Simulation summary

crystal; space group; method; result; lab value
cubic lutetium oxide; -; r2SCAN+rVV10; "ρ_calc 9.60 g/cm^3; energy relative to the most stable decomposition products -596 meV/atom; cohesive energy (E_coh) 7.46 eV atom⁻¹"; density 9.41 g/cm³ (cubic, 298 K)
CuCd2GaS4; I-4; r2SCAN meta-GGA; "ρ_calc 4.65 g/cm^3; energy relative to the most stable decomposition products 13 meV/atom; cohesive energy (E_coh) 3.33 eV atom⁻¹"; -
Cu2GaTe3; Imm2; r2SCAN meta-GGA; "ρ_calc 6.07 g/cm^3; energy relative to the most stable decomposition products -3 meV/atom; cohesive energy (E_coh) 3.17 eV atom⁻¹; N(EF) 0.44 per eV per atom"; -
Y8Al7VO24; P-1; r2SCAN0; "ρ_calc 5.46 g/cm^3; energy relative to the most stable decomposition products 5 meV/atom"; -
SrAu2Se2; I41/amd; r2SCAN meta-GGA; "ρ_calc 7.88 g/cm^3; cohesive energy (E_coh) 3.70 eV atom⁻¹"; -
Ge2Te3; C2/m; r2SCAN+rVV10; "ρ_calc 4.97 g/cm^3; energy relative to the most stable decomposition products 54 meV/atom; cohesive energy (E_coh) 3.13 eV atom⁻¹"; -
CoTe2O5; Pnma; r2SCAN+U; "ρ_calc 5.55 g/cm^3; energy relative to the most stable decomposition products 14 meV/atom"; -
Na2GaBO4; I-4; r2SCAN meta-GGA; "ρ_calc 3.74 g/cm^3; energy relative to the most stable decomposition products 48 meV/atom; cohesive energy (E_coh) 5.02 eV atom⁻¹"; -